Calculated properties

At the RPBE//rev-vdW-DF2 level, O adlayer on θ-CuAl₂(101) (Al/Cu termination) (A = 1.41 nm²) (remark: not checked against measurements; lies above a mixture of thinner and denser layers in rev-vdW-DF2) shows an adlayer formation energy per adsorbate at 2.1/nm², with gas-phase O₂ as the reference state of -3.57 eV and an adlayer formation energy per adsorbate at 4.3/nm², with gas-phase O₂ as the reference state of -3.50 eV.
According to DD-r²SCAN, a vacancy on the Y sublattice in cubic Y₂O₃ (space group Ia3̄, cubic) (yttrium site having 6 oxygen neighbours, mean distance 2.28 Å, excess of spin-up over spin-down worth 2 μB at charge +1 and 1 μB at charge 0) (remark: the carrier changes its orbital on the way; the host also self-traps holes; such barriers missed their lab check, and real ones can be far lower) has a Marcus barrier for hole capture in charge state 0 of 0.03 eV.
At the r²SCAN ΔSCF on r²SCAN+rVV10 geometries level, a surface Ag atom (bonded to 9 Ag, and to Cl of the adsorbate; level with the adsorbate-free surface's top heavy atom; one of 3 alike) beside the adsorbed product of the step MoO2Cl2 → MoO2Cl* + Cl* on bare Ag(111) surface (surface coverage 0.87 nm⁻²) (remark: its lab check passed, but had no case like this; the product may have lower forms) shows an E_B(Ag 3d5/2) (E_F = 0, calibrated to one experimental line) of 368.07 eV, an Ag 3d5/2 binding energy shift relative to the substrate peak of -0.24 eV, an initial-state term of ΔE_B(Ag 3d5/2) relative to the substrate line of -0.38 eV and a ΔBE_final(Ag 3d5/2) vs. substrate peak of 0.14 eV.
At the HSE06-D3(BJ)//r²SCAN+rVV10 level, the etch step (*Ge)GeCl3 + *Ge-Cl → *Ge + *Ge + GeCl4(g) (GeCl4 leaving, with a neighbour's Cl; once the site has reacted with 2 Cl2) on (100)-(2×1) Si₀.₅Ge₀.₅ with one Cl on each dimer atom (site with one Ge initially bonded to three Cl (2.17, 2.17, 2.18 Å) and one Ge (2.57 Å), cell area 1.22 nm²) (remark: r2SCAN+rVV10 missed its lab check on desorption; includes the strain of a crowded layer; one random arrangement of the alloy) shows an energy of reaction with the products at infinite separation of 0.00 eV and a ΔE_des of the gaseous product of 0.36 eV.
At the ωB97M-V/C-PCM//B3LYP-D4 with no outer waters and a literature proton hydration energy level, the loss of H⁺ and H₂O from the neutral complex [Cd(C₆H₄O₂)(H₂O)₃] to form [Cd(C₆H₄O₂)(OH)(H₂O)]⁻ in water (ligand, in any protonation state: catecholate) (remark: the same calculation in ωB97M-V/SMD missed its lab check) shows an acid dissociation exponent at 25 °C of 9.6.
According to r²SCAN+rVV10, the reaction S-S + CH3OH → S-OCH3 + H-S of one molecule with one S-S bond in amorphous GeS2 (mean over 3 typical bonds) (remark: this method missed its lab check on reaction energies; a learned potential made the glass) has an E(product) − E(empty glass) − E(free molecule) of 0.71 eV.
At the DFT-HSE06 level, Pb-site Cu in rocksalt PbS (atoms exchanged with reservoirs of the pure elements) (remark: not checked against measurements) shows a defect formation enthalpy with the Fermi energy at midgap of 0.74 eV, an equilibrium charge state for a mid-gap Fermi level of -1 e and an energy of formation for net charge -1 with the electron chemical potential at the VBM of 1.14 eV.
According to DD-r²SCAN, an Al–N defect pair (Al_Ge–N_O) in alpha-quartz GeO₂ (most stable configuration of each charge state) (remark: depends on the cell's size; not checked against measurements) has a defect relaxation volume in charge state +1 at E_F = E_VBM of -3.5 Å^3 and a ΔV_rel (q = +1, E_F = E_C) of 4.1 Å^3.
According to G0W0@ωB97X-D3(BJ)//ωB97X-D3(BJ), gaseous TeEt2 (name: diethyltellurium) (remark: not checked against measurements) has an E_B of occupied level 8 (numbered from the HOMO, degenerate levels grouped) of 15.9 eV, an E_B of occupied level 9 (numbered from the HOMO, degenerate levels grouped) of 17.8 eV, an E_B of occupied level 10 (numbered from the HOMO, degenerate levels grouped) of 20.5 eV, an E_B of occupied level 11 (numbered from the HOMO, degenerate levels grouped) of 20.9 eV, an E_B of occupied level 12 (numbered from the HOMO, degenerate levels grouped) of 24.1 eV and an E_B of occupied level 13 (numbered from the HOMO, degenerate levels grouped) of 24.6 eV.
According to HSE06 ΔSCF on r²SCAN+rVV10 geometries, an N atom (bonded to 2 H and C) of intact adsorbed aniline on bare Si(111), with adatoms and rest atoms (2×2) (surface coverage 0.65 nm⁻²) (remark: not checked against measurements; the real surface's full reconstruction is left out) has a ΔBE(N 1s) vs. N bonded to 2 H and C in C6H5NH2(g) of -1.14 eV.
According to optB88-vdW//rev-vdW-DF2, SiH3OC(CF3)(CHC(CF3)(O)) adsorbed on Rh(100) (remark: the same calculation in rev-vdW-DF2 missed its lab check; some starts fell apart, so it may be short-lived) has an E_ads (negative if bound) of -2.79 eV and a formation energy relative to H₂O(g), CH₄(g), SiH₄(g), HF(g) and H₂(g) of 6.43 eV.
According to B3LYP-D4/C-PCM, transition state 2 along the aqueous OH⁻ + N(CH₃)₄⁺ pathway cleaving Si-N in Si(NH₂)₂F-N(SiH₃)₂, a cluster representing silicon nitride (3 further explicit waters, etchant at 1 mol/L, its parts already together, associative path; at this point: Si-N breaks and H transfer) has a Si–N distance to the leaving group of 2.635 Å and an imaginary frequency magnitude of 83 1/cm.
According to ωB97M-V/SMD//B3LYP-D4, the cleavage of the Si–Si bond in the Si cluster model SiH₂F-SiH₃ by aqueous OH⁻ (3 added explicit waters, c(etchant) = 1 mol/L, associative path instead of the lowest path located) (remark: this method missed its lab check; rough, as a constrained structure stands in for a saddle) has a Δ‡G at 25 °C (greatest increase from the reactants or any preceding local minimum) of 31.7 kJ/mol.
At the HSE06-D3(BJ) on r²SCAN+rVV10 geometries level, one Ne atom interacting with a free-standing 1H-MoTe₂ monolayer containing one V_Te on its top face (remark: r2SCAN+rVV10 missed its lab check on the few such cases measured) shows an adsorption energy in the physisorption well on the upper side, negative if bound of -0.058 eV.
According to r²SCAN+rVV10//rev-vdW-DF2, the reaction 5 MoCl5(g) + 34/3 SiH3CH3(g) → Mo5Si3(s) + 25/3 SiCl3CH3(g) + 31/2 H2(g) + 3 CH4(g) (remark: this method missed its lab check, putting depositions too far uphill) has an electronic energy of reaction of -23.65 eV, a Δ_rG at 200 °C, p_i = 1 bar for every gas of -28.23 eV, a Δ_rG at 300 °C, p_i = 1 bar for every gas of -29.10 eV and a Δ_rG at 400 °C, p_i = 1 bar for every gas of -30.01 eV.
At the binary-encounter-Bethe (BEB) theory on G0W0 levels//ωB97X-D3(BJ) level, gaseous AlMe(PH3) (name: methyl(phosphine)aluminium) (remark: this method missed its lab check) shows a peak electron-impact TICS of 13.0 Å².